Simulation summary

At the DFT-PBEsol level, anatase TiO2 (+4.5% [100]/[001] shear strain) shows an E_strained − E_unstrained of 3.323 meV per atom and a τ of 2.093 GPa. At the MACE-MPA-0 (machine-learned potential) level, Rb2MoO4 (C2/m) (+3% uniaxial strain along [100], other dimensions held) shows an E_strained − E_unstrained of 1.929 meV per atom and a longitudinal stress in uniaxial tension (+) or compression (−) of 0.863 GPa. At the MACE-MPA-0 (machine-learned potential) level, CoRh2O4 (Fd-3m) (+1% biaxial strain in the (001) plane) shows an E_strained − E_unstrained of 1.205 meV per atom and a direction-averaged in-plane stress σ_ip (positive for tension) of 1.736 GPa. According to DFT-PBEsol, AlVC2 (P3m1) (+2% biaxial strain in the (0001) plane, other dimensions held) (remark: doubtful) has an E_strained − E_unstrained of 12.87 meV per atom. At the PET-OMAD-S+D3(BJ) (machine-learned potential) level, WS2 (P6_3/mmc, no. 194) (biaxial ε_∥ = +1.6%, (0001) plane) shows an E_strained − E_unstrained of 8.307 meV per atom and a direction-averaged in-plane stress σ_ip (positive for tension) of 4.892 GPa. According to PBE+D3(BJ), Ga8Te3Se3S2 (Cm, no. 8) (uniaxial [010] strain of +3%) has an E_strained − E_unstrained of 5.109 meV per atom and a longitudinal stress in uniaxial tension (+) or compression (−) of 2.144 GPa. At the DFT-PBE level, RuNiSi2 (P21) (+0.8% biaxial strain in the (100) plane) shows an E_strained − E_unstrained of 1.636 meV per atom and a direction-averaged in-plane stress σ_ip (positive for tension) of 2.632 GPa. At the r²SCAN+D3(BJ) level, ordered MoSe1.5Te0.5 (P3m1, no. 156) (uniaxial [11-20] strain of -1.5%) shows an E_strained − E_unstrained of 2.539 meV per atom and a longitudinal stress in uniaxial tension (+) or compression (−) of -2.555 GPa. According to PBE+U+D3(BJ)-ATM, ordered Mg0.5Zn0.5O (R-3m, no. 166) (uniaxial [0001] strain of -0.75%) has an E_strained − E_unstrained of 0.495 meV per atom and a longitudinal stress in uniaxial tension (+) or compression (−) of -2.079 GPa. At the PET-OMat-S+D3(BJ) (machine-learned potential) level, SnSSe (P6_3mc, no. 186) (biaxial ε_∥ = +1.6%, (0001) plane) shows an E_strained − E_unstrained of 4.640 meV per atom and a direction-averaged in-plane stress σ_ip (positive for tension) of 1.722 GPa. At the Stillinger-Weber (force field) level, ordered ZnS0.75Te0.25 (Cm, no. 8) ((001) in-plane biaxial strain of -3%, no out-of-plane cell relaxation) shows an E_strained − E_unstrained of 26.60 meV per atom and a direction-averaged in-plane stress σ_ip (positive for tension) of -6.883 GPa. At the PET-OMat-S (machine-learned potential) level, MoSi3C4 (P3m1, no. 156) (+4.5% [11-20]/[1-100] shear strain) shows an E_strained − E_unstrained of 8.877 meV per atom and a τ of 5.835 GPa. According to DFT-PBE, ZnAl2O4 spinel (uniaxial [001] strain of -2.4%) has an E_strained − E_unstrained of 3.173 meV per atom and a longitudinal stress in uniaxial tension (+) or compression (−) of -4.084 GPa. At the rigid-ion Morse (force field) level, Al2O3 (R3m, no. 160) (+2.4% [0001] uniaxial strain, lateral dimensions fixed) shows an E_strained − E_unstrained of 5.335 meV per atom and a longitudinal stress in uniaxial tension (+) or compression (−) of 7.761 GPa. At the DFT (LDA) level, AgTaO3 (Pm-3m, no. 221) ((001) in-plane biaxial strain of -3%, no out-of-plane cell relaxation) shows an E_strained − E_unstrained of 45.92 meV per atom and a direction-averaged in-plane stress σ_ip (positive for tension) of -22.34 GPa. According to MACE-MPA-0 (machine-learned potential), Al3SbAs2 (P3m1) (-4.5% biaxial strain in the (0001) plane) has an E_strained − E_unstrained of 44.24 meV per atom and a direction-averaged in-plane stress σ_ip (positive for tension) of -6.454 GPa.